Relaxed structures from a DFT study of these cases:
- an N vacancy with added H near the interface of Al2O3 on GaN(0001)
- an N vacancy near the interface of Al2O3 on GaN(0001)

They can include metastable forms and reference structures, such as a clean host or a free molecule. Learned potentials proposed many of the starting structures, and made any amorphous part.

A periodic cell (Al52Ga75H5N74O79, charge +1, net moment 1 μB), relaxed in r2SCAN:
285
Lattice="11.4785 0 0 -0.4415 11.47 0 -0.3313 -0.3754 23.6772" pbc="T T T"
N 0.797 10.118 0.038
N 8.679 2.567 0.138
N 2.513 4.014 0.081
N 10.938 4.82 0.145
N 6.548 0.154 0.234
N 0.308 1.717 0.202
N 4.757 6.264 0.182
N 6.984 8.473 0.175
N 3.915 9.371 0.193
N 1.694 7.079 0.26
N 10.078 7.889 0.308
N 9.138 10.927 0.3
Ga 5.16 1.472 0.663
Ga 2.146 2.204 0.715
Ga 7.271 3.938 0.746
Ga 4.312 4.467 0.744
Ga 10.463 3.055 0.811
Ga 1.224 5.265 0.821
Ga 6.647 6.579 0.84
Ga 3.5 7.576 0.833
Ga 5.689 9.786 0.844
Ga 2.553 10.638 0.753
Ga 10.962 11.357 0.813
Ga 8.283 0.78 0.871
Ga 9.533 6.068 0.861
Ga 0.367 8.388 0.854
Ga 8.686 9.092 0.911
N 5.198 1.456 2.648
N 2.118 2.21 2.676
N 10.509 2.989 2.743
N 7.409 3.743 2.727
N 4.321 4.487 2.702
N 2.555 10.632 2.711
N 10.962 11.387 2.748
N 8.295 0.713 2.785
N 1.242 5.274 2.754
N 9.646 6.038 2.816
N 6.55 6.789 2.785
N 3.453 7.567 2.764
N 0.374 8.348 2.782
N 8.735 9.105 2.825
N 5.664 9.858 2.77
Ga 3.444 0.947 3.345
Ga 6.515 0.193 3.372
Ga 0.362 1.708 3.373
Ga 8.736 2.497 3.399
Ga 5.649 3.221 3.354
Ga 2.562 3.983 3.366
Ga 10.963 4.764 3.419
Ga 7.868 5.513 3.416
Ga 4.775 6.273 3.37
Ga 1.687 7.056 3.409
Ga 10.08 7.828 3.422
Ga 6.971 8.574 3.427
Ga 3.881 9.363 3.382
Ga 0.81 10.129 3.415
Ga 9.187 10.899 3.41
N 6.527 0.188 5.319
N 3.437 0.943 5.302
N 0.359 1.699 5.325
N 8.754 2.475 5.347
N 5.652 3.227 5.307
N 2.553 3.988 5.322
N 4.768 6.291 5.321
N 3.877 9.362 5.329
N 10.96 4.752 5.365
N 7.865 5.522 5.354
N 1.675 7.048 5.353
N 10.077 7.822 5.365
N 6.978 8.595 5.365
N 0.796 10.116 5.354
N 9.194 10.891 5.354
Ga 4.324 4.503 5.938
Ga -0.078 -0.077 6.002
Ga 8.297 0.686 5.973
Ga 5.196 1.45 5.959
Ga 2.116 2.206 5.978
Ga 10.522 2.967 5.997
Ga 7.417 3.74 5.969
Ga 1.242 5.265 6.001
Ga 9.63 6.034 5.985
Ga 6.539 6.801 5.964
Ga 3.444 7.572 5.96
Ga 0.36 8.331 6.002
Ga 8.756 9.102 5.99
Ga 5.644 9.876 5.968
Ga 2.557 10.636 5.981
N 8.301 0.672 7.922
N 5.184 1.452 7.903
N 2.107 2.202 7.937
N 7.422 3.74 7.914
N 4.322 4.513 7.879
N 9.62 6.026 7.931
N 6.548 6.817 7.905
N 3.437 7.579 7.907
N 8.775 9.097 7.937
N 5.64 9.886 7.914
N 2.543 10.633 7.928
N -0.065 -0.092 7.956
N 10.53 2.954 7.954
N 1.231 5.263 7.97
N 0.36 8.319 7.952
Ga 8.746 2.453 8.545
Ga 5.642 3.235 8.509
Ga 2.582 3.977 8.547
Ga 4.776 6.303 8.492
Ga 6.986 8.62 8.518
Ga 3.872 9.368 8.545
Ga 6.522 0.205 8.561
Ga 3.431 0.934 8.587
Ga 0.362 1.671 8.633
Ga 10.917 4.752 8.582
Ga 7.852 5.531 8.558
Ga 1.689 7.06 8.579
Ga 10.077 7.794 8.589
Ga 0.801 10.09 8.618
Ga 9.203 10.886 8.585
N 5.637 3.255 10.435
N 4.785 6.322 10.414
N 6.499 0.249 10.509
N 3.405 0.928 10.543
N 8.747 2.455 10.482
N 2.608 3.972 10.509
N 7.822 5.535 10.519
N 10.079 7.759 10.542
N 6.998 8.665 10.45
N 3.86 9.379 10.488
N 9.225 10.894 10.532
N 0.357 1.639 10.63
N 10.886 4.747 10.558
N 1.705 7.033 10.563
N 0.81 10.027 10.584
Ga 7.399 3.723 11.043
Ga 1.235 5.218 10.993
Ga 10.484 2.93 11.128
Ga 4.382 4.559 11.063
Ga 6.517 6.867 11.06
Ga 3.495 7.589 11.085
Ga 8.781 9.115 11.083
Ga 5.644 9.921 11.054
Ga 8.289 0.675 11.179
Ga 5.156 1.518 11.161
Ga 2.131 2.214 11.21
Ga 0.349 8.244 11.243
Ga 2.546 10.618 11.211
Ga 9.543 6.023 11.26
Ga -0.503 11.278 11.297
H 8.328 0.642 12.716
O 1.13 5.031 12.829
O 6.578 7.371 12.83
O 4.807 1.91 12.939
O 7.318 3.368 12.868
O 4.771 4.774 12.913
O 3.875 7.503 12.892
O 9.074 8.971 12.917
O 5.354 9.983 12.875
O 1.82 2.449 13.059
O 10.401 3.002 13.069
O 9.037 6.139 13.122
O -0.244 10.723 13.1
O 2.566 10.854 13.105
O 0.235 7.87 13.16
Al 8.139 7.673 13.635
Al 5.598 3.299 13.712
Al 0.502 3.603 13.775
Al 5.295 8.367 13.794
Al 8.738 2.888 13.851
Al 4.022 6.06 13.914
Al 0.851 6.389 13.91
Al 4.187 10.875 13.916
Al 10.574 9.206 14.049
Al 1.131 11.159 14.304
Al 2.804 2.405 14.543
O 8.653 1.341 14.771
O -0.285 5.242 14.793
O 2.421 6.206 14.769
O 6.965 8.607 14.842
Al 9.349 5.738 14.886
O 5.513 0.454 15.016
O 4.081 3.593 14.969
O 4.25 9.407 14.965
O 8.973 4.014 15.147
O 5.076 6.845 15.067
O 9.666 7.631 15.087
O 0.395 0.802 15.183
O 6.621 2.961 15.207
O 0.728 9.655 15.239
O 9.449 10.235 15.209
O 3.002 0.771 15.264
Al 10.129 0.487 15.379
O 1.318 3.173 15.386
Al 7.006 1.175 15.571
O 7.534 5.939 15.647
Al 7.968 9.62 15.916
Al 6.501 7.312 16.112
Al 7.455 4.21 16.224
Al 4.484 0.833 16.494
Al 2.409 6.49 16.515
O 7.262 11.075 16.533
Al 0.596 1.952 16.643
Al -0.136 5.009 16.58
Al 4.298 3.96 16.677
Al 4.066 9.144 16.651
O 10.306 1.345 16.911
O 9.755 5.82 16.898
O 2.568 8.218 16.863
Al 0.99 9.157 16.894
O 0.756 6.416 16.96
Al 9.645 7.619 16.979
O 7.985 8.266 17.07
O 6.144 1.417 17.207
O 3.815 2.374 17.289
O 5.887 4.511 17.276
O 3.229 5.212 17.419
O 5.333 8.055 17.352
O 10.786 8.911 17.431
O -0.094 3.508 17.509
O 3.974 10.741 17.459
O 8.49 3.807 17.722
Al 7.148 0.315 18.037
Al 9.55 2.458 18.017
O 1.501 1.42 18.157
O 1.556 9.881 18.493
Al 9.094 5.375 18.56
O 8.406 1.226 18.816
Al 3.205 2.295 18.935
Al 5.835 4.648 19.043
O 9.686 7.217 18.957
Al 5.072 7.682 19.067
Al 10.256 9.318 19.103
Al 1.51 -0.016 19.239
O 2.106 3.695 19.341
O 8.654 10.145 19.344
O 5.9 10.803 19.271
O -0.657 11.039 19.32
Al 0.27 3.482 19.397
O 10.673 4.968 19.422
Al 2.915 5.33 19.372
O 4.654 6.004 19.399
O 3.741 8.807 19.43
Al 4.068 10.646 19.351
O 10.509 2.212 19.536
O 7.492 5.255 19.502
O 1.672 6.644 19.497
O 3.388 0.606 19.597
Al 9.822 0.508 19.682
O 4.869 3.271 19.695
Al 1.93 8.452 19.66
Al -0.213 6.674 19.791
Al 7.101 9.671 19.881
O 6.507 8.069 19.952
O 0.094 8.508 20.067
H 6.846 1.843 20.303
O 1.56 -0.262 21.142
O 6.763 2.097 21.237
O 0.503 3.671 21.313
O 3.117 5.093 21.299
Al 7.625 5.2 21.26
O 3.97 10.634 21.324
O 9.268 0.655 21.431
O 3.364 2.299 21.52
O 10.761 6.338 21.537
O 2.026 8.674 21.473
Al 5.145 3.024 21.571
O 8.893 3.938 21.579
O 5.91 4.807 21.595
Al 3.148 0.463 21.689
O 4.823 7.648 21.74
O 10.002 9.274 21.734
O 7.237 9.737 21.652
O 8.013 6.858 21.757
Al 0.463 9.607 21.782
Al 2.205 3.658 21.882
Al 6.619 8.051 21.936
Al 8.428 2.19 21.98
Al 10.595 4.577 21.964
Al 4.506 5.91 22.023
Al 3.655 9.014 22.021
Al 9.631 7.535 22.176
Al 8.748 10.484 22.171
H 6.25 -0.281 22.892
H -0.032 1.321 22.858
H 1.361 6.737 22.917
N 3.082 0.522 23.647
N 5.249 2.841 23.561

A periodic cell (Al52Ga75H5N74O79, charge +1, net moment 1 μB), relaxed in r2SCAN:
285
Lattice="11.4785 0 0 -0.4415 11.47 0 -0.3313 -0.3754 23.6772" pbc="T T T"
N 2.515 4.024 0.095
N 7.004 8.463 0.148
N 0.811 10.13 0.064
N 6.55 0.146 0.245
N 0.315 1.722 0.211
N 8.701 2.528 0.161
N 10.939 4.835 0.177
N 4.775 6.268 0.202
N 3.916 9.372 0.194
N 1.707 7.083 0.274
N 10.095 7.896 0.303
N 9.145 10.918 0.3
Ga 5.155 1.46 0.682
Ga 2.152 2.211 0.724
Ga 7.269 3.87 0.742
Ga 10.469 3.056 0.824
Ga 4.317 4.467 0.756
Ga 1.228 5.272 0.844
Ga 6.693 6.561 0.821
Ga 3.514 7.577 0.849
Ga 5.694 9.775 0.84
Ga 2.564 10.643 0.773
Ga 10.965 11.363 0.824
Ga 8.29 0.76 0.889
Ga 9.521 6.084 0.856
Ga 0.387 8.393 0.87
Ga 8.697 9.091 0.906
N 5.199 1.443 2.664
N 2.121 2.208 2.686
N 7.41 3.727 2.73
N 4.325 4.482 2.714
N 2.56 10.628 2.726
N 8.298 0.699 2.799
N 10.512 2.985 2.755
N 1.247 5.273 2.772
N 9.644 6.033 2.812
N 6.558 6.777 2.772
N 3.457 7.565 2.776
N 0.376 8.344 2.793
N 8.739 9.097 2.82
N 5.671 9.844 2.766
N 10.963 11.385 2.757
Ga 6.517 0.181 3.379
Ga 3.445 0.944 3.358
Ga 0.365 1.706 3.383
Ga 8.739 2.487 3.407
Ga 5.65 3.212 3.362
Ga 2.566 3.981 3.378
Ga 10.963 4.763 3.423
Ga 7.869 5.5 3.415
Ga 4.784 6.268 3.369
Ga 1.692 7.053 3.422
Ga 10.081 7.819 3.426
Ga 6.977 8.56 3.425
Ga 3.888 9.358 3.391
Ga 0.812 10.126 3.424
Ga 9.19 10.889 3.419
N 6.527 0.18 5.324
N 3.436 0.938 5.311
N 0.359 1.694 5.333
N 5.652 3.221 5.313
N 2.553 3.984 5.331
N 4.771 6.287 5.322
N 3.88 9.358 5.335
N 8.754 2.468 5.354
N 10.959 4.749 5.369
N 7.865 5.514 5.354
N 1.677 7.045 5.362
N 10.077 7.816 5.367
N 6.98 8.588 5.363
N 0.796 10.111 5.361
N 9.195 10.882 5.36
Ga 4.326 4.499 5.942
Ga -0.078 -0.082 6.007
Ga 8.297 0.679 5.978
Ga 5.197 1.444 5.963
Ga 2.116 2.202 5.986
Ga 10.522 2.963 6.001
Ga 7.417 3.734 5.974
Ga 1.24 5.261 6.006
Ga 9.628 6.028 5.989
Ga 6.541 6.795 5.967
Ga 3.447 7.567 5.964
Ga 0.359 8.326 6.007
Ga 8.756 9.095 5.995
Ga 5.647 9.869 5.974
Ga 2.558 10.631 5.986
N 8.298 0.666 7.926
N 5.183 1.446 7.906
N 2.104 2.197 7.942
N 7.42 3.736 7.919
N 4.321 4.51 7.881
N 9.617 6.022 7.934
N 6.547 6.814 7.907
N 3.435 7.574 7.909
N 8.771 9.091 7.94
N 5.64 9.881 7.918
N 2.54 10.627 7.931
N -0.069 -0.097 7.958
N 10.527 2.951 7.956
N 1.227 5.259 7.973
N 0.356 8.313 7.955
Ga 8.744 2.448 8.548
Ga 5.64 3.23 8.512
Ga 2.58 3.975 8.547
Ga 4.775 6.3 8.494
Ga 6.984 8.615 8.525
Ga 3.871 9.363 8.546
Ga 6.519 0.201 8.566
Ga 3.43 0.928 8.587
Ga 0.357 1.666 8.633
Ga 10.913 4.748 8.587
Ga 7.849 5.528 8.562
Ga 1.686 7.056 8.582
Ga 10.074 7.79 8.594
Ga 0.798 10.084 8.62
Ga 9.2 10.88 8.588
N 5.631 3.25 10.438
N 4.781 6.321 10.415
N 6.493 0.249 10.514
N 3.401 0.921 10.54
N 8.745 2.451 10.483
N 2.605 3.971 10.506
N 7.816 5.533 10.523
N 10.073 7.756 10.546
N 6.991 8.664 10.456
N 3.857 9.376 10.486
N 9.219 10.888 10.534
N 0.348 1.632 10.626
N 10.881 4.744 10.561
N 1.7 7.03 10.565
N 0.804 10.021 10.583
Ga 7.395 3.718 11.039
Ga 1.231 5.215 10.995
Ga 10.481 2.926 11.131
Ga 4.378 4.558 11.062
Ga 6.51 6.866 11.068
Ga 3.491 7.588 11.084
Ga 8.775 9.111 11.089
Ga 5.636 9.921 11.061
Ga 8.284 0.671 11.182
Ga 5.146 1.516 11.166
Ga 2.124 2.209 11.192
Ga 0.343 8.239 11.248
Ga 2.54 10.611 11.204
Ga 9.538 6.021 11.265
Ga -0.509 11.271 11.297
H 8.327 0.634 12.719
O 1.129 5.025 12.83
O 6.565 7.378 12.837
O 4.771 1.923 12.946
O 7.314 3.356 12.861
O 4.783 4.785 12.905
O 3.868 7.509 12.891
O 9.061 8.969 12.923
O 5.334 9.997 12.878
O 1.819 2.44 13.033
O 10.402 2.998 13.073
O 9.027 6.142 13.123
O -0.258 10.705 13.098
O 2.55 10.837 13.093
O 0.222 7.859 13.162
Al 8.125 7.675 13.647
Al 5.599 3.304 13.71
Al 0.515 3.589 13.77
Al 5.28 8.384 13.796
Al 8.735 2.888 13.852
Al 4.024 6.064 13.907
Al 0.85 6.383 13.913
Al 4.163 10.896 13.926
Al 10.557 9.196 14.057
Al 1.126 11.131 14.294
Al 2.839 2.382 14.49
O 8.659 1.34 14.767
O -0.284 5.242 14.803
O 2.424 6.207 14.763
O 6.951 8.623 14.847
O 4.088 3.596 14.945
Al 9.351 5.741 14.881
O 5.53 0.461 15.01
O 4.233 9.421 14.967
O 8.965 4.025 15.14
O 5.065 6.854 15.07
O 9.644 7.631 15.093
O 3.035 0.748 15.226
O 0.419 0.79 15.161
O 6.63 2.967 15.198
O 0.703 9.632 15.241
O 9.437 10.239 15.22
Al 10.148 0.492 15.357
O 1.354 3.154 15.356
Al 7.015 1.179 15.575
O 7.532 5.955 15.653
Al 7.943 9.646 15.927
Al 6.485 7.325 16.112
Al 7.454 4.217 16.217
Al 4.492 0.845 16.484
Al 2.418 6.503 16.506
Al 0.624 1.968 16.615
Al -0.135 5.043 16.593
O 7.239 11.094 16.555
Al 4.28 3.966 16.65
Al 4.057 9.17 16.653
O 10.342 1.381 16.863
O 9.75 5.825 16.915
O 0.753 6.468 16.933
O 2.573 8.227 16.866
Al 0.967 9.112 16.891
Al 9.594 7.613 16.985
O 7.955 8.285 17.079
O 6.136 1.453 17.199
O 5.873 4.53 17.247
O 3.805 2.381 17.26
O 3.215 5.211 17.406
O 5.32 8.077 17.351
O 10.756 8.874 17.446
O -0.062 3.531 17.492
O 3.968 10.764 17.463
O 8.498 3.802 17.713
Al 9.576 2.455 17.992
Al 7.134 0.376 18.061
O 1.519 1.429 18.128
O 1.529 9.879 18.481
Al 9.093 5.338 18.582
O 8.473 1.204 18.757
Al 3.216 2.322 18.917
Al 5.769 4.664 19.002
O 9.594 7.153 19.015
Al 5.049 7.713 19.062
Al 10.28 9.368 19.096
Al 1.527 0.006 19.216
O 2.102 3.704 19.336
O 5.896 10.829 19.271
O -0.642 11.067 19.298
Al 0.283 3.486 19.395
O 10.694 4.965 19.412
Al 2.903 5.337 19.379
O 4.632 6.037 19.375
O 3.726 8.839 19.439
O 8.676 10.131 19.383
Al 4.069 10.676 19.354
O 10.537 2.214 19.514
O 1.665 6.657 19.479
O 3.382 0.628 19.597
O 7.462 5.147 19.559
Al 9.838 0.526 19.678
O 4.788 3.313 19.668
Al 1.909 8.463 19.654
Al -0.222 6.668 19.783
O 6.498 8.099 19.939
Al 7.096 9.711 19.877
O 0.065 8.489 20.037
H 8.15 7.023 20.585
O 1.558 -0.228 21.142
Al 7.447 4.389 21.151
O 6.915 2.622 21.265
O 0.528 3.67 21.323
O 3.072 5.143 21.308
O 3.966 10.66 21.332
O 9.277 0.636 21.422
O 3.376 2.316 21.543
O 10.822 6.345 21.548
O 2.003 8.705 21.467
Al 5.144 3.026 21.577
O 9.066 3.845 21.594
O 5.801 4.844 21.611
O 8.117 7.056 21.567
Al 3.146 0.488 21.698
O 4.805 7.678 21.734
O 7.216 9.779 21.65
O 10.064 9.328 21.756
Al 0.48 9.666 21.817
Al 2.216 3.677 21.895
Al 6.591 8.096 21.929
Al 8.457 2.136 21.996
Al 10.647 4.588 21.995
Al 4.469 5.943 22.04
Al 3.636 9.039 22.02
Al 9.751 7.587 22.182
Al 8.752 10.481 22.17
H 6.252 -0.291 22.904
H -0.022 1.33 22.866
H 1.37 6.734 22.931
N 5.232 2.82 23.592
N 3.08 0.523 23.657

A periodic cell (Al52Ga75H5N74O79, charge +1, net moment 1 μB), relaxed in r2SCAN:
285
Lattice="11.4785 0 0 -0.4415 11.47 0 -0.3313 -0.3754 23.6772" pbc="T T T"
N 0.793 10.115 0.031
N 8.7 2.525 0.114
N 2.517 4.009 0.065
N 10.969 4.797 0.127
N 6.535 0.172 0.224
N 0.306 1.708 0.191
N 4.707 6.271 0.181
N 6.968 8.511 0.165
N 3.902 9.372 0.184
N 1.669 7.077 0.251
N 10.071 7.886 0.304
N 9.138 10.908 0.283
H 7.235 5.338 0.386
Ga 5.126 1.463 0.672
Ga 2.138 2.202 0.698
Ga 2.539 10.64 0.742
Ga 10.462 3.042 0.789
Ga 7.244 3.652 0.76
Ga 4.285 4.463 0.758
Ga 1.236 5.252 0.806
Ga 3.449 7.594 0.827
Ga 0.358 8.396 0.846
Ga 5.662 9.831 0.83
Ga 10.958 11.353 0.799
Ga 8.291 0.747 0.853
Ga 9.639 6.06 0.865
Ga 6.434 6.796 0.878
Ga 8.689 9.093 0.906
N 5.184 1.452 2.658
N 2.109 2.211 2.667
N 10.499 2.988 2.73
N 7.392 3.739 2.7
N 4.307 4.496 2.715
N 1.236 5.274 2.744
N 2.544 10.633 2.704
N 10.952 11.386 2.737
N 8.286 0.709 2.774
N 9.647 6.04 2.814
N 6.525 6.796 2.781
N 3.437 7.572 2.76
N 0.363 8.349 2.776
N 8.724 9.104 2.82
N 5.652 9.861 2.76
Ga 3.428 0.945 3.345
Ga 6.506 0.196 3.372
Ga 0.353 1.706 3.364
Ga 8.735 2.491 3.392
Ga 5.624 3.22 3.359
Ga 2.546 3.98 3.369
Ga 10.961 4.756 3.417
Ga 7.864 5.514 3.381
Ga 4.743 6.274 3.39
Ga 1.671 7.055 3.407
Ga 10.073 7.834 3.424
Ga 6.962 8.592 3.434
Ga 3.868 9.368 3.379
Ga 0.8 10.13 3.41
Ga 9.18 10.9 3.406
N 6.519 0.187 5.315
N 3.426 0.942 5.299
N 0.348 1.698 5.316
N 8.742 2.477 5.335
N 5.644 3.228 5.303
N 2.542 3.987 5.321
N 7.853 5.522 5.322
N 4.757 6.293 5.326
N 1.665 7.048 5.348
N 3.869 9.363 5.324
N 0.786 10.114 5.347
N 9.184 10.891 5.347
N 10.951 4.751 5.359
N 10.067 7.823 5.362
N 6.968 8.596 5.362
Ga 4.313 4.502 5.94
Ga 11.392 -0.078 5.998
Ga 8.288 0.686 5.971
Ga 5.186 1.449 5.956
Ga 2.105 2.204 5.977
Ga 10.513 2.965 5.992
Ga 7.408 3.743 5.964
Ga 1.231 5.266 6.002
Ga 9.618 6.032 5.976
Ga 6.532 6.8 5.962
Ga 3.431 7.575 5.963
Ga 0.351 8.331 6.001
Ga 8.748 9.104 5.992
Ga 5.633 9.878 5.97
Ga 2.546 10.636 5.979
N -0.074 -0.094 7.948
N 8.294 0.672 7.917
N 5.177 1.451 7.896
N 2.098 2.2 7.932
N 10.521 2.953 7.944
N 7.415 3.742 7.906
N 4.316 4.512 7.875
N 9.61 6.024 7.92
N 6.543 6.817 7.899
N 3.429 7.578 7.904
N 0.352 8.316 7.947
N 8.766 9.096 7.933
N 5.633 9.886 7.91
N 2.535 10.63 7.922
N 1.222 5.263 7.965
Ga 8.74 2.453 8.543
Ga 5.636 3.234 8.508
Ga 2.574 3.977 8.543
Ga 4.77 6.303 8.492
Ga 6.979 8.62 8.521
Ga 3.865 9.367 8.543
Ga 6.514 0.206 8.561
Ga 3.424 0.931 8.581
Ga 0.351 1.669 8.628
Ga 10.908 4.751 8.58
Ga 7.845 5.531 8.56
Ga 1.681 7.059 8.58
Ga 10.069 7.792 8.588
Ga 0.792 10.088 8.616
Ga 9.196 10.885 8.585
N 5.632 3.251 10.431
N 4.782 6.322 10.411
N 6.99 8.667 10.45
N 6.491 0.252 10.506
N 3.4 0.922 10.531
N 8.744 2.454 10.476
N 2.605 3.972 10.499
N 7.816 5.535 10.518
N 10.072 7.757 10.537
N 3.857 9.377 10.48
N 9.218 10.892 10.529
N 0.347 1.633 10.617
N 10.88 4.745 10.552
N 1.702 7.031 10.559
N 0.802 10.022 10.576
Ga 7.395 3.72 11.04
Ga 1.231 5.216 10.992
Ga 10.481 2.928 11.131
Ga 4.379 4.558 11.062
Ga 6.512 6.869 11.068
Ga 3.492 7.59 11.083
Ga 8.775 9.113 11.087
Ga 5.636 9.925 11.059
Ga 8.283 0.674 11.178
Ga 5.144 1.517 11.163
Ga 2.124 2.209 11.186
Ga 0.343 8.239 11.245
Ga 2.539 10.611 11.202
Ga 9.539 6.022 11.263
Ga -0.509 11.273 11.298
H 8.322 0.634 12.713
O 1.133 5.023 12.823
O 6.581 7.383 12.833
O 4.771 1.923 12.942
O 7.317 3.352 12.858
O 4.789 4.78 12.905
O 3.886 7.513 12.885
O 9.075 8.97 12.917
O 5.341 10.003 12.874
O 1.827 2.435 13.024
O 10.407 2.994 13.068
O 9.038 6.14 13.119
O -0.247 10.709 13.095
O 2.559 10.833 13.085
O 0.234 7.854 13.151
Al 8.142 7.676 13.647
Al 5.606 3.296 13.718
Al 0.523 3.586 13.77
Al 5.298 8.391 13.797
Al 8.737 2.883 13.855
Al 4.044 6.07 13.903
Al 0.862 6.38 13.912
Al 4.168 10.902 13.93
Al 10.573 9.196 14.059
Al 1.139 11.127 14.297
Al 2.854 2.373 14.48
O 8.67 1.329 14.759
O -0.269 5.232 14.797
O 2.443 6.199 14.751
O 6.969 8.625 14.844
Al 9.363 5.737 14.882
O 5.544 0.463 15.009
O 4.107 3.581 14.953
O 4.252 9.424 14.966
O 8.974 4.022 15.135
O 5.083 6.859 15.065
O 9.666 7.632 15.081
O 3.057 0.734 15.21
O 0.439 0.776 15.182
O 6.65 2.957 15.196
O 0.726 9.616 15.226
O 9.452 10.245 15.217
O 1.373 3.143 15.343
Al 10.164 0.499 15.364
Al 7.032 1.168 15.584
O 7.544 5.95 15.645
Al 7.963 9.646 15.928
Al 6.51 7.324 16.112
Al 7.461 4.215 16.217
Al 4.506 0.839 16.488
Al 2.439 6.507 16.493
Al 0.641 1.981 16.624
Al -0.11 5.064 16.589
O 7.252 11.089 16.558
Al 4.29 3.953 16.664
Al 4.086 9.166 16.654
O 10.347 1.438 16.843
O 9.767 5.829 16.899
O 0.761 6.515 16.883
O 2.607 8.223 16.859
Al 0.99 9.097 16.881
Al 9.638 7.624 16.979
O 7.985 8.277 17.069
O 6.147 1.442 17.206
O 3.806 2.367 17.266
O 5.884 4.513 17.253
O 3.212 5.205 17.405
O 5.346 8.067 17.352
O 10.777 8.911 17.427
O 0.016 3.568 17.498
O 3.983 10.756 17.464
O 8.507 3.811 17.71
Al 9.542 2.442 18.007
Al 7.133 0.353 18.075
O 1.521 1.415 18.137
O 1.554 9.858 18.478
Al 9.096 5.369 18.561
O 8.481 1.182 18.753
Al 3.243 2.308 18.935
Al 5.828 4.634 19.021
O 9.684 7.205 18.962
Al 5.076 7.684 19.059
Al 10.27 9.326 19.096
Al 1.527 -0.021 19.21
O 5.907 10.774 19.259
O -0.642 11.043 19.301
Al 0.289 3.485 19.376
O 2.119 3.685 19.365
O 10.674 4.963 19.428
Al 2.922 5.321 19.369
O 4.653 6.009 19.388
O 3.747 8.807 19.442
O 8.678 10.121 19.382
Al 4.086 10.652 19.359
O 10.533 2.219 19.502
O 7.481 5.251 19.486
O 1.662 6.637 19.468
O 3.394 0.606 19.602
Al 1.932 8.444 19.649
Al 9.845 0.514 19.688
O 4.8 3.312 19.655
Al -0.218 6.671 19.799
Al 7.11 9.665 19.876
O 6.51 8.06 19.956
O 0.093 8.506 20.068
O 1.57 -0.277 21.131
Al 7.609 5.159 21.24
O 6.711 2.1 21.308
O 0.509 3.653 21.307
O 3.084 5.124 21.299
O 3.971 10.625 21.328
O 9.289 0.647 21.425
O 3.399 2.295 21.536
Al 5.223 2.957 21.521
O 10.759 6.326 21.543
O 2.022 8.65 21.471
O 8.887 3.932 21.587
O 5.893 4.808 21.61
Al 3.158 0.464 21.666
O 10.007 9.253 21.747
O 7.239 9.718 21.653
Al 2.221 3.649 21.848
O 7.992 6.82 21.785
O 4.822 7.637 21.752
Al 0.462 9.596 21.764
Al 8.306 2.154 21.901
Al 10.586 4.548 21.934
Al 6.616 8.037 21.904
Al 4.496 5.895 22.003
Al 3.651 9.005 22.003
Al 8.752 10.478 22.142
Al 9.617 7.516 22.166
H -0.046 1.315 22.847
H 6.231 -0.235 22.88
H 1.339 6.734 22.908
N 3.071 0.518 23.641
N 5.216 2.846 23.635
